According to r2SCAN, Fe1 Ge1 Hf2 [Cmcm] has a magnetization M of 0.18 Bohr magnetons per atom.
At the r2SCAN-L level, N1 S3 Sn1 [R3̄] shows a density of electronic states g(E) within roughly 0.2 eV on either side of the Fermi level of 0.265 states/eV per atom.
According to MACE-MPA-0 (machine-learned potential), Ag3 Bi4 La3 [I4̄3d] has a Voigt–Reuss–Hill shear modulus of 28.85 GPa, a polycrystalline Young's modulus (Hill) of 73.52 GPa, an elastic stiffness coefficient c11 of 90.06 GPa, an elastic stiffness coefficient c12 of 36.29 GPa, an elastic stiffness coefficient c44 of 30.25 GPa and a ν_H of 0.274.
At the SevenNet-l3i5 (machine-learned potential) level, MgInSnBi [P4mm] shows an atomic volume of 27.4 Å3/atom.